{"formula": "tetragonal Tl2NbSCl5", "sg": "I4mm", "xc": "PET-MAD-S 1.6 (machine-learned potential)", "E_f [eV per atom]": -1.35}
{"formula": "orthorhombic Ni2AuAgIn2", "sg": "Amm2", "xc": "BEEF-vdW", "remark": "doubtful: it includes the strain energy of another functional's geometry", "E_f [eV per atom]": -0.04}
{"formula": "orthorhombic ordered In2.5Ga0.5N2Sb", "sg": "Pmm2", "xc": "DFT-r2SCAN", "E_f [eV per atom]": -0.07}
{"formula": "rhombohedral Ba2IrAu", "sg": "R3m", "xc": "DFT (LDA)", "remark": "doubtful: it includes the strain energy of another functional's geometry", "E_f [eV per atom]": -0.23}